DFT results

## niobium(IV) carbide in P63/mmc, #194, neutral niobium-site vacancy (V_Nb) (site 1 of 2), 48-atom supercell, Nb-rich conditions
HSE06 hybrid DFT results
remark: doubtful: it includes the strain energy of another functional's geometry
defect formation enthalpy ΔHf: 5.3 eV

## PtNi5Se8 in I-4m2, neutral Se interstitial, 28-atom cell, from the pure elements
PET-OMat-S (machine-learned potential) results
defect formation enthalpy ΔHf: 2.1 eV

## Ti-Pt-Ni-Zn compound TiPtNiZn in I-4m2, #119, neutral antisite titanium on the zinc sublattice (Ti_Zn), 32-atom host supercell, chemical potentials taken from the elemental phases
PET-MAD-S 1.6 (machine-learned potential) results
defect formation enthalpy ΔHf: 0.5 eV

## barium calcium titanium hydride BaCa2Ti2H14 in I4/mmm, #139, neutral titanium-site vacancy (V_Ti), 38-atom host supercell, chemical potentials taken from the elemental phases
DFT-LDA results
remark: doubtful: it includes the strain energy of another functional's geometry
defect formation enthalpy ΔHf: 5.7 eV

## indium aluminum sulfide InAlS3 in P63/mmc, #194, neutral native indium interstitial (In_i), 30-atom host supercell, chemical potentials taken from the elemental phases
DFT-LDA results
remark: doubtful: it includes the strain energy of another functional's geometry
defect formation enthalpy ΔHf: 1.5 eV

## Sr2CaPt8Pd in C2/m, neutral Pt vacancy (7-fold site), 36-atom cell, from the pure elements
r2SCAN meta-GGA results
defect formation enthalpy ΔHf: 1.8 eV

## cadmium mercury zinc telluride Cd4HgZnTe6 in Cm, #8, neutral tellurium-site vacancy (V_Te) (site 1 of 6), 36-atom host supercell, chemical potentials taken from the elemental phases
r2SCAN meta-GGA results
defect formation enthalpy ΔHf: 2.8 eV

## Zr-Pd-Cu-Al compound Zr3PdCu2Al3 in P31m, #157, neutral antisite zirconium on the copper sublattice (Zr_Cu), 27-atom host supercell, chemical potentials taken from the elemental phases
OFR2 results
remark: doubtful: it includes the strain energy of another functional's geometry
defect formation enthalpy ΔHf: 2.5 eV

## Sr-La-In compound SrLaIn in P63/mmc, #194, neutral antisite indium on the strontium sublattice (In_Sr), 36-atom host supercell, chemical potentials taken from the elemental phases
r2SCAN+rVV10 results
defect formation enthalpy ΔHf: -0.2 eV

## Sc-Ir-In compound Sc3Ir2In3 in P-62m, #189, neutral antisite scandium on the iridium sublattice (Sc_Ir), 24-atom host supercell, chemical potentials taken from the elemental phases
DFT (PBEsol) results
defect formation enthalpy ΔHf: 1.9 eV

## Hf2TiPt9 in P4/mmm, neutral N interstitial, 24-atom cell, from the pure elements
PET-MAD-S 1.6 (machine-learned potential) results
defect formation enthalpy ΔHf: 1.7 eV

## Mg2RuH6 in Fm-3m, neutral H vacancy, 72-atom cell, from the pure elements
SevenNet-l3i5 (machine-learned potential) results
defect formation enthalpy ΔHf: 0.4 eV

## zirconium platinum nitride Zr3PtN in Cmcm, #63, neutral nitrogen-site vacancy (V_N), 30-atom host supercell, chemical potentials taken from the elemental phases
HSE06 hybrid DFT results
remark: doubtful: it includes the strain energy of another functional's geometry
defect formation enthalpy ΔHf: 4.1 eV

## ordered Hf0.5Ti1.5Cu in P4mm, #99, neutral antisite hafnium on the copper sublattice (Hf_Cu) (13-fold site), 24-atom host supercell, chemical potentials taken from the elemental phases
optB88-vdW results
remark: doubtful: it includes the strain energy of another functional's geometry
defect formation enthalpy ΔHf: 1.9 eV

## Hf-Nb-Ag compound Hf2NbAg in P4/mmm, #123, neutral antisite hafnium on the niobium sublattice (Hf_Nb), 32-atom host supercell, chemical potentials taken from the elemental phases
r2SCAN meta-GGA results
defect formation enthalpy ΔHf: 0.3 eV

## Sn5Ge8C in Cm, neutral Ge vacancy (site 3 of 8), 42-atom cell, from the pure elements
r2SCAN meta-GGA results
remark: doubtful
defect formation enthalpy ΔHf: 1.2 eV

## Ag-Cu compound Ag7Cu in I4/mmm, #139, neutral copper-site vacancy (V_Cu), 32-atom supercell, Ag-rich conditions
BEEF-vdW results
remark: doubtful: it includes the strain energy of another functional's geometry
defect formation enthalpy ΔHf: 0.9 eV

## Ca-Sn-Bi compound Ca2SnBi4 in I4/mmm, #139, neutral calcium-site vacancy (V_Ca), 28-atom host supercell, chemical potentials taken from the elemental phases
SOGGA results
remark: doubtful: it includes the strain energy of another functional's geometry
defect formation enthalpy ΔHf: 2.4 eV

## zirconium platinum silicide ZrPt2Si2 in P4/nmm, #129, neutral native silicon interstitial (Si_i), 40-atom host supercell, chemical potentials taken from the elemental phases
MACE-MPA-0 (machine-learned potential) results
defect formation enthalpy ΔHf: 2.7 eV

## Au-Cu-In-Sn compound Au2Cu3InSn6 in R-3, #148, neutral antisite gold on the copper sublattice (Au_Cu) (next to 1 Au, 1 In and 6 Sn), 24-atom host supercell, chemical potentials taken from the elemental phases
PET-OMat-S (machine-learned potential) results
defect formation enthalpy ΔHf: -0.3 eV

## hafnium tungsten molybdenum silicide HfWMo2Si8 in Cmmm, #65, neutral silicon-site vacancy (V_Si) (next to 4 Mo, 5 Si and 1 W), 24-atom host supercell, chemical potentials taken from the elemental phases
DFT (PBEsol) results
defect formation enthalpy ΔHf: 3.2 eV

## Y8Ge3PS4 in R-3m, #166, neutral sulfur-site vacancy (V_S) (site 1 of 2), 32-atom host supercell, chemical potentials taken from the elemental phases
r2SCAN+SOC results
defect formation enthalpy ΔHf: 5.2 eV

## TaVIr2Ge2 in Pm, neutral Ir vacancy (site 6 of 8), 48-atom cell, from the pure elements
HSE06 hybrid DFT results
defect formation enthalpy ΔHf: 3.9 eV

## lanthanum gallium selenide LaGaSe2 in C2, #5, neutral antisite selenium on the gallium sublattice (Se_Ga), 32-atom host supercell, chemical potentials taken from the elemental phases
r2SCAN meta-GGA results
defect formation enthalpy ΔHf: 1.6 eV

## TiMnO4 in P21/c, neutral Ti-on-Mn antisite, 36-atom cell, from the pure elements
BEEF-vdW results
remark: doubtful: it includes the strain energy of another functional's geometry
defect formation enthalpy ΔHf: -3.8 eV

## Ba3Fe3Si2TaO14 in P321, #150, neutral native silicon interstitial (Si_i), 46-atom host supercell, chemical potentials taken from the elemental phases
HSE06 hybrid DFT results
remark: not the ground state; doubtful: it includes the strain energy of another functional's geometry
defect formation enthalpy ΔHf: -1.4 eV

## Zr3GeO8 in I-42m, neutral Ge-on-Zr antisite (4-fold site), 24-atom cell, from the pure elements
r2SCAN-L results
remark: doubtful: it includes the strain energy of another functional's geometry
defect formation enthalpy ΔHf: 6.1 eV

## cesium manganese vanadium chloride CsMnVCl6 in P312, #149, neutral copper interstitial (Cu_i), 27-atom host supercell, chemical potentials taken from the elemental phases
MACE-MPA-0 (machine-learned potential) results
defect formation enthalpy ΔHf: 0.8 eV

## calcium titanium vanadium oxide Ca2TiVO6 in C2/m, #12, neutral titanium-site vacancy (v_Ti), 40-atom host supercell, chemical potentials taken from the elemental phases
r2SCAN meta-GGA results
defect formation enthalpy ΔHf: 7.7 eV

## potassium sodium bismuth bromide KNa2BiBr6 in R3, #146, neutral native potassium interstitial (K_i), 30-atom host supercell, chemical potentials taken from the elemental phases
SCAN+rVV10 results
remark: doubtful: it includes the strain energy of another functional's geometry
defect formation enthalpy ΔHf: -1.1 eV

## In6GaAs2Sb5 in Cm, #8, neutral arsenic-site vacancy (V_As) (next to 3 Ga and 1 In), 42-atom host supercell, chemical potentials taken from the elemental phases
r2SCAN meta-GGA results
defect formation enthalpy ΔHf: 2.1 eV

## Y2H2BrI3 in P3m1, #156, neutral iodine-site vacancy (V_I) (site 1 of 3), 32-atom host supercell, chemical potentials taken from the elemental phases
DFT-LDA results
remark: doubtful: it includes the strain energy of another functional's geometry
defect formation enthalpy ΔHf: 3.7 eV